Computed values

According to r2SCAN+rVV10, CuAsSe$_{2}$ (space group Cm, #8) has an exfoliation energy of 17.6 meV/Å², an energy cost per atom of exfoliating a layer of 75 meV per atom, an exfoliation energy relative to a lower-energy bulk stacking of 20.9 meV/Å² and a vacuum level shift ΔE$_{vac}$ across the layer of 0.11 eV.
According to r2SCAN+rVV10, Ta2CTe2 (space group R-3m) has an exfoliation energy of 22.5 meV/Å², an energy cost per atom of exfoliating a layer of 46 meV per atom, an exfoliation energy relative to a lower-energy bulk stacking of 26.5 meV/Å², a density of states D(E$_{F}$) of the free-standing layer of 0.21 per eV per atom and a valence–conduction band overlap in the monolayer of 0.46 eV.
At the r2SCAN+rVV10 level, C$_{3}$HF$_{6}$KO$_{4}$S$_{2}$ (space group C2/c, #15) shows an exfoliation energy of 9.3 meV/Å², an energy cost per atom of exfoliating a layer of 11 meV per atom, an ionisation energy of the monolayer of 7.07 eV and a depth of the monolayer conduction band minimum below the vacuum level of 1.35 eV.
According to r2SCAN+rVV10, MnGe$_{2}$Te$_{4}$ (space group R-3m, #166) has an exfoliation energy of 21.3 meV/Å², an energy cost per atom of exfoliating a layer of 42 meV per atom, a density of states D(E$_{F}$) of the free-standing layer of 0.30 per eV per atom, a work function of the layer of 4.84 eV and a monolayer thickness between outermost atomic centers of 10.46 angstrom.
According to r2SCAN+rVV10, GaBi (space group P4/nmm) has an exfoliation energy of 26.4 meV/Å², an energy cost per atom of exfoliating a layer of 128 meV per atom, a density of states D(E$_{F}$) of the free-standing layer of 0.27 per eV per atom, a work function of the layer of 3.97 eV and a monolayer thickness between outermost atomic centers of 3.71 angstrom.
At the r2SCAN+rVV10 level, MgPSe2S (space group C2/m) shows an exfoliation energy of 15.0 meV/Å², an energy cost per atom of exfoliating a layer of 51 meV per atom, an ionisation energy of the monolayer of 6.39 eV, a depth of the monolayer conduction band minimum below the vacuum level of 3.71 eV and a monolayer thickness between outermost atomic centers of 3.48 angstrom.
At the r2SCAN+rVV10 level, MnGeSe$_{3}$ (space group R-3, #148) shows an exfoliation energy of 20.9 meV/Å², an energy cost per atom of exfoliating a layer of 74 meV per atom, a density of states D(E$_{F}$) of the free-standing layer of 0.48 per eV per atom and a work function of the layer of 5.48 eV.
At the r2SCAN+rVV10 level, Na$_{2}$TcI$_{8}$ (space group C2/m, #12) shows an exfoliation energy of 8.0 meV/Å², an energy cost per atom of exfoliating a layer of 57 meV per atom and an exfoliation energy relative to a lower-energy bulk stacking of 11.1 meV/Å².
At the r2SCAN+rVV10 level, Cu$_{2}$TaSe$_{4}$ (space group P-42m, #111) shows an exfoliation energy of 19.0 meV/Å², an energy cost per atom of exfoliating a layer of 88 meV per atom, a density of states D(E$_{F}$) of the free-standing layer of 0.47 per eV per atom and a work function of the layer of 5.75 eV.
According to r2SCAN+rVV10, ScTiTe$_{4}$ (space group P2/m, #10) has an exfoliation energy of 23.3 meV/Å², an energy cost per atom of exfoliating a layer of 102 meV per atom, a density of states D(E$_{F}$) of the free-standing layer of 0.26 per eV per atom, a work function of the layer of 5.63 eV and a monolayer thickness between outermost atomic centers of 3.59 angstrom.
At the r2SCAN+rVV10 level, Tl2Te2O5 (space group P21/c) shows an exfoliation energy of 21.7 meV/Å², an energy cost per atom of exfoliating a layer of 61 meV per atom, an ionisation energy of the monolayer of 5.55 eV and a depth of the monolayer conduction band minimum below the vacuum level of 1.93 eV.
According to r2SCAN+rVV10, indium monofluoride (space group Pbcm, #57) has an exfoliation energy of 26.1 meV/Å², an energy cost per atom of exfoliating a layer of 83 meV per atom, an ionisation energy of the monolayer of 5.00 eV and a depth of the monolayer conduction band minimum below the vacuum level of 3.09 eV.
According to r2SCAN+rVV10, bismuth oxyiodide (space group P4/nmm, #129) has an exfoliation energy of 17.4 meV/Å², an energy cost per atom of exfoliating a layer of 46 meV per atom and an ionisation energy of the monolayer of 6.60 eV.
According to r2SCAN+rVV10, IrNb$_{9}$S$_{20}$ (space group P-1, #2) has an exfoliation energy of 22.9 meV/Å², an energy cost per atom of exfoliating a layer of 76 meV per atom, a density of states D(E$_{F}$) of the free-standing layer of 0.32 per eV per atom, a work function of the layer of 5.62 eV and a monolayer thickness between outermost atomic centers of 3.21 angstrom.
According to r2SCAN+rVV10, Pt$_{3}$IrTe$_{8}$ (space group C2/m, #12) has an exfoliation energy of 36.4 meV/Å², an energy cost per atom of exfoliating a layer of 170 meV per atom, an exfoliation energy relative to a lower-energy bulk stacking of 36.7 meV/Å², a density of states D(E$_{F}$) of the free-standing layer of 0.32 per eV per atom and a work function of the layer of 5.06 eV.
According to r2SCAN+rVV10, CsPCl$_{4}$ (space group C2/m, #12) has an exfoliation energy of 6.0 meV/Å², an energy cost per atom of exfoliating a layer of 19 meV per atom, an exfoliation energy relative to a lower-energy bulk stacking of 8.8 meV/Å² and an ionisation energy of the monolayer of 6.37 eV.
According to r2SCAN+rVV10, YH$_{2}$Cl (space group R-3m, #166) has an exfoliation energy of 14.0 meV/Å², an energy cost per atom of exfoliating a layer of 21 meV per atom, an ionisation energy of the monolayer of 5.47 eV and a depth of the monolayer conduction band minimum below the vacuum level of 3.40 eV.
According to r2SCAN+rVV10, YAlSe$_{3}$ (space group Ama2, #40) has an exfoliation energy of 10.2 meV/Å², an energy cost per atom of exfoliating a layer of 27 meV per atom, an exfoliation energy relative to a lower-energy bulk stacking of 14.4 meV/Å², an ionisation energy of the monolayer of 6.67 eV and a depth of the monolayer conduction band minimum below the vacuum level of 4.35 eV.
According to r2SCAN+rVV10, CsC4O3SF9 (space group P21) has an exfoliation energy of 9.6 meV/Å², an energy cost per atom of exfoliating a layer of 8 meV per atom, an ionisation energy of the monolayer of 7.44 eV, a depth of the monolayer conduction band minimum below the vacuum level of 1.12 eV and a monolayer thickness between outermost atomic centers of 16.30 angstrom.
At the r2SCAN+rVV10 level, Y$_{4}$C$_{2}$Se (space group R-3m, #166) shows an exfoliation energy of 105.3 meV/Å², an energy cost per atom of exfoliating a layer of 178 meV per atom, an exfoliation energy relative to a lower-energy bulk stacking of 114.5 meV/Å², a density of states D(E$_{F}$) of the free-standing layer of 0.67 per eV per atom and a work function of the layer of 3.72 eV.
At the r2SCAN+rVV10 level, BiSbF8 (space group P21/m) shows an exfoliation energy of 25.1 meV/Å², an energy cost per atom of exfoliating a layer of 59 meV per atom and an ionisation energy of the monolayer of 9.73 eV.
According to r2SCAN+rVV10, YSBr (space group Pmmn) has an exfoliation energy of 12.9 meV/Å², an energy cost per atom of exfoliating a layer of 47 meV per atom, an ionisation energy of the monolayer of 7.18 eV, a depth of the monolayer conduction band minimum below the vacuum level of 3.78 eV and a monolayer thickness between outermost atomic centers of 6.21 angstrom.
According to r2SCAN+rVV10, C$_{8}$H$_{4}$CaO$_{4}$ (space group P2$_{1}$/c, #14) has an exfoliation energy of 9.4 meV/Å², an energy cost per atom of exfoliating a layer of 9 meV per atom, an ionisation energy of the monolayer of 5.73 eV and a depth of the monolayer conduction band minimum below the vacuum level of 1.44 eV.
According to r2SCAN+rVV10, PtGeO$_{4}$ (space group C2/m, #12) has an exfoliation energy of 23.0 meV/Å², an energy cost per atom of exfoliating a layer of 59 meV per atom and an exfoliation energy relative to a lower-energy bulk stacking of 23.7 meV/Å².
According to r2SCAN+rVV10, bismuth thiophosphate (space group P2$_{1}$/c, #14) has an exfoliation energy of 14.0 meV/Å², an energy cost per atom of exfoliating a layer of 50 meV per atom, an ionisation energy of the monolayer of 6.78 eV and a depth of the monolayer conduction band minimum below the vacuum level of 4.38 eV.
According to r2SCAN+rVV10, Ta$_{2}$MoSe$_{6}$ (space group C2/m, #12) has an exfoliation energy of 22.6 meV/Å², an energy cost per atom of exfoliating a layer of 77 meV per atom, an exfoliation energy relative to a lower-energy bulk stacking of 23.9 meV/Å², a work function of the layer of 5.33 eV and a monolayer thickness between outermost atomic centers of 3.54 angstrom.
At the r2SCAN+rVV10 level, C$_{15}$H$_{14}$CoN$_{2}$O$_{4}$ (space group P-1, #2) shows an exfoliation energy of 15.2 meV/Å², an energy cost per atom of exfoliating a layer of 20 meV per atom, an ionisation energy of the monolayer of 4.26 eV and a depth of the monolayer conduction band minimum below the vacuum level of 3.06 eV.
According to r2SCAN+rVV10, UOCl (space group R-3m, #166) has an exfoliation energy of 14.6 meV/Å², an energy cost per atom of exfoliating a layer of 32 meV per atom, a work function of the layer of 4.77 eV, a monolayer thickness between outermost atomic centers of 6.75 angstrom and a relaxation strain of the exfoliated layer of 0.0 %.
According to r2SCAN+rVV10, Ba$_{6}$RhIn (space group C2/m, #12) has an exfoliation energy of 35.2 meV/Å², an energy cost per atom of exfoliating a layer of 281 meV per atom, a density of states D(E$_{F}$) of the free-standing layer of 1.04 per eV per atom, a work function of the layer of 2.21 eV and a monolayer thickness between outermost atomic centers of 4.18 angstrom.
At the r2SCAN+rVV10 level, AlHBr$_{4}$ (space group C2/c, #15) shows an exfoliation energy of 5.7 meV/Å², an energy cost per atom of exfoliating a layer of 18 meV per atom, an exfoliation energy relative to a lower-energy bulk stacking of 13.4 meV/Å², an ionisation energy of the monolayer of 7.28 eV and a depth of the monolayer conduction band minimum below the vacuum level of 2.89 eV.
According to r2SCAN+rVV10, CmHAt$_{2}$ (space group P6$_{3}$/mmc, #194) has an exfoliation energy of 16.5 meV/Å², an energy cost per atom of exfoliating a layer of 60 meV per atom and an ionisation energy of the monolayer of 5.83 eV.
According to r2SCAN+rVV10, Pb$_{5}$Bi$_{2}$Se$_{2}$S$_{6}$ (space group P-3m1, #164) has an exfoliation energy of 18.6 meV/Å², an energy cost per atom of exfoliating a layer of 19 meV per atom, an ionisation energy of the monolayer of 5.71 eV and a depth of the monolayer conduction band minimum below the vacuum level of 4.97 eV.